Simulation summary

MS-PBEl run on cubic CuMoTiZr [F4̄3m] finished: volume = 16.4 Å³ per atom
HISS run on monoclinic Sn₃Ba₂O₈ [C2/m] finished: volume = 15.9 Å³ per atom